DFT results

HgMnBa$_{2}$S$_{4}$ (space group No. 123), AFM, alternating (110) planes
functional: PBE
DOS within ~0.4 eV of E$_{F}$: 0.223 states/eV per atom
maximum site-projected spin moment: 3.673 μB
ΔE vs. FM start: 48.87 meV per Mn atom